## Ti6Pt7Al16 (space group Fm-3m), substitutional Zr impurity at the Ti site, 1 of 6 replaced
rMS-RPBEl results
mean density of states in a window of roughly ±0.4 eV centred on EF: 0.300 states/eV per atom